Computed values

When Hf3SnSi4O16 [P-4m2] is calculated with r2SCAN, the net magnetic moment μ is 0.00 μ_B/atom.
We ran r2SCAN on Cu2Te3 [Pmma] and found that its formation energy from the elements is 0.01 eV per atom.